Computed values

When CsInZrF6 [C2] is calculated with PET-MAD-S 1.6 (machine-learned potential) (remark: without LO-TO splitting), the highest zone-center phonon frequency is 564 cm⁻¹.